Simulation summary

DFT (LDA) run on perovskite BaTiO₃:Nd,Al (3 Nd_Ba + 3 Al_Ti per 8 f.u.), one special quasirandom structure, stress-free, space group P1, pseudo-cubic axes ordered a ≤ b ≤ c (remark: not checked against measurements) finished: lattice parameter a = 3.854 Å, b-axis lattice constant = 3.864 Å, lattice parameter c = 3.870 Å, volume per formula unit = 57.62 Å³, mean bridging-anion bond angle between neighbouring octahedra = 172.5 degrees, max(abs(α − 90°), abs(β − 90°), abs(γ − 90°)) = 0.1 degrees